Simulation summary

| Crystal | Symmetry | Functional | Remark | Formation energy [eV per atom] |
|---|---|---|---|---|
| ordered InTe₀.₂₅Se₀.₅S₀.₂₅ | Cm, #8 | rVV10 | doubtful: it includes the strain energy of another functional's geometry | -0.43 |
| indium gallium nitride InGa₅N₆ | Cm, #8 | MACE-MPA-0 (machine-learned potential) | - | -0.42 |
| SnGe7SSe5Te2 | Pm | optB88-vdW | - | -0.28 |
| PtSeTe | P3m1, #156 | PET-OMat-S (machine-learned potential) | - | -0.40 |